{"formula": "In3GaSe3S", "sg": "P3m1", "xc": "HSE06@PBE", "calculated minimum direct band gap [eV]": 1.147}
{"formula": "defect chalcopyrite zinc gallium sulfide", "sg": "I-4", "case": "uniaxial [100] strain of +0.5%", "xc": "PET-OMAD-S (machine-learned potential)", "E(ε) − E(0) [meV per atom]": 0.079, "applied uniaxial stress (σ > 0 for tension) [GPa]": 0.246}
{"formula": "MgCdZn2O4", "sg": "Amm2", "case": "+2.4% biaxial strain in the (001) plane", "xc": "PBE", "lowest ω_opt(Γ) (< 0 if imaginary) [cm-1]": 58.88}
{"formula": "LiMgPtSn", "sg": "F-43m", "xc": "PBEsol", "density of states within about 0.2 eV of the Fermi energy [states/eV per atom]": 0.269, "average band velocity magnitude at E_F [10⁵ m/s]": 9.735, "modulus of rigidity (Hill average) [GPa]": 45.64, "E_Hill [GPa]": 118.5, "single-crystal elastic constant C11 [GPa]": 125.6, "single-crystal elastic constant C12 [GPa]": 83.71}
{"formula": "YAl3B2N6", "sg": "P3m1", "xc": "LDA", "hole effective mass (harmonic mean over directions) [m_e]": 0.777}
{"formula": "KLaNbO6Pb", "sg": "F-43m", "case": "under 2.5 GPa", "xc": "AM05", "remark": "doubtful: the average over energy may be far from the value at the Fermi level itself, and can even change the other way", "density of states within about 0.2 eV of the Fermi energy [states/eV per atom]": 0.200}
{"formula": "Ag2Cl6Re", "sg": "R-3", "xc": "MS2", "total magnetic moment per atom [μB per atom]": 0.33}
{"formula": "zinc monoxide (ZnO)", "sg": "R-3m", "case": "constrained to the NiO lattice", "xc": "PBEsol", "highest Gamma-point phonon wavenumber of the calculated cell [cm-1]": 583.5}
{"formula": "ordered Hf0.5Zr0.5S2", "sg": "P-4m2", "xc": "r²SCAN", "volume per atom [Å^3/atom]": 20.6}
{"formula": "Ga2S2Se", "sg": "Imm2", "case": "+2.4% biaxial strain in the (100) plane", "xc": "PBEsol", "E(ε) − E(0) [meV per atom]": 5.030, "mean in-plane stress (negative in compression) [GPa]": 1.583}
{"formula": "Al3As2B3N4", "sg": "Amm2", "xc": "PBE+D3(BJ)", "ΔE_f [eV/atom]": -0.19}
{"formula": "Al2InSb3", "sg": "Imm2", "case": "constrained to the InGa2Sb3 lattice", "xc": "PBE+D3", "calculated minimum direct band gap [eV]": 0.878}
{"formula": "ordered W0.5Mo0.5S2", "sg": "P-6m2", "case": "uniaxial [11-20] strain of +3%", "xc": "rev-vdW-DF2", "E(ε) − E(0) [meV per atom]": 9.812, "applied uniaxial stress (σ > 0 for tension) [GPa]": 5.806}
{"formula": "moly disulfide (MoS2)", "case": "two-dimensional (2D) nanosheet", "xc": "PBE", "electron affinity [eV]": 4.32}
{"formula": "Cr3Mn3O8", "sg": "P-1", "xc": "PBE+U", "maximum site-projected spin moment [μ_B]": 4.560}
{"formula": "ordered CdMnSe0.5Te1.5", "sg": "Cm", "case": "(001)-plane biaxial strain: +4.5%", "xc": "PBEsol", "maximum distance from Cd to its first-shell neighbors [Å]": 2.845, "relative change in the (001) interplanar spacing [%]": -5.995}